DFT results

Formula; System; Functional; Remark; Enthalpy minus the summed enthalpies of the isolated reactants, all at 298 K [kJ mol⁻¹]
pre-reactive complex for the oxidative addition reaction IrCl₃ + Si₂H₆ → Ir(SiH₃)₂Cl₃ in the gas phase; total spin 1; ωB97M-V//ωB97X-D3(BJ); "not checked against measurements; strong spin-orbit coupling is left out"; -124.6
the reactant complex of the gas-phase ligand exchange AlF3 + BBr3 → AlBrF2 + BBr2F; singlet; PW6B95-D3(BJ)//ωB97X-D3(BJ); not checked against measurements; -46.6
the product complex of the gas-phase abstraction Pt(CH3)2(cod) + O → Pt(CH2)(CH3)(cod) + OH; "triplet; cod: 1,5-cyclooctadiene"; PBE0-D3(BJ)//ωB97X-D3(BJ); not checked against measurements; -94.1
product complex for the gas-phase protonolysis reaction SiF₃NH₂ + NH₃ → SiF₂(NH₂)₂ + HF; spin multiplicity 1; ωB97M-V//ωB97X-D3(BJ); not checked against measurements; 36.9
product complex of the gas-phase protolysis Ti(N(CH3)2)3Cp + HI → Ti(N(CH3)2)3I + CpH; spin multiplicity 1; PW6B95-D3(BJ)//ωB97X-D3(BJ); not checked against measurements; -63.0
complex of Co(C₂H₅)Cl with Zn(C₂H₅)Cl formed when CoCl₂ and Zn(C₂H₅)₂ exchange ligands in the gas phase; 2S + 1 = 4; ωB97M-V//ωB97X-D3(BJ); not checked against measurements; -115.5
product complex for the gas-phase protonolysis reaction TiH₂Br₂ + H₂ → TiH₃Br + HBr; spin multiplicity 1; PW6B95-D3(BJ)//ωB97X-D3(BJ); not checked against measurements; 170.0
entrance-channel complex of the gas-phase PtCl₂(CO)₂ + GeH₃ → PtCl(CO)₂ + GeH₃Cl abstraction; calculated as a doublet; ωB97M-V//ωB97X-D3(BJ); "not checked against measurements; strong spin-orbit coupling is left out"; -45.1